Calculated properties

Co3AlSi4 (R-3m) by r²SCAN -> bulk modulus 195 GPa
ScTaMnFeSi2 (Pmc21) by r²SCAN -> bulk modulus 148 GPa